{"compound": "Pd2Pt3", "space_group": "I4/mmm", "method": "EAM (force field)", "V/N [Å³ per atom]": 14.8}
{"compound": "Ge2LaPdSi(100) surface", "space_group": "I4mm", "system": "4.4-Å-thick slab", "method": "r2SCAN meta-GGA", "vacuum work function [eV]": 4.25}
{"compound": "Mn2CrGeN", "space_group": "I4/mcm", "method": "DFT (PBEsol)", "remark": "doubtful", "c13 [GPa]": 118.2, "c33 [GPa]": 394.3, "c44 [GPa]": 105.1, "maximum site-projected spin moment [Bohr magnetons]": 1.291, "VRH Poisson's ratio": 0.277, "longitudinal wave velocity of the polycrystalline aggregate [km/s]": 7.042}
{"compound": "AgAuH6Rb2", "space_group": "I4/mmm", "method": "MS-PBEl", "remark": "doubtful", "conduction-band effective mass [m0]": 0.87}
{"compound": "Co3Fe2Mn(100) surface", "space_group": "Cmmm", "system": "8.3-Å-thick slab", "method": "DFT-LDA", "magnetization M [μ_B/atom]": 2.27}
{"compound": "Ca2IrO4", "space_group": "Cmmm", "system": "neutral Ir on the Ca site (IrCa), relative to the pure elements, supercell of 28 atoms", "method": "DFT-LDA", "remark": "doubtful: it includes the strain energy of another functional's geometry", "defect formation energy [eV]": 6.86}
{"compound": "AuI3Na(100) surface", "space_group": "C2/m", "system": "11.0-Å-thick slab", "method": "mBEEF", "CBM depth below vacuum [eV]": 5.36}
{"compound": "CdZn2Te3", "space_group": "Cmc21", "method": "r²SCAN+SOC", "conduction-band effective mass [m0]": 0.10}